Calculated properties

PBEsol run on titanium niobium aluminum carbide TiNb7Al4C4 (#156) finished: E_form = -0.62 eV atom⁻¹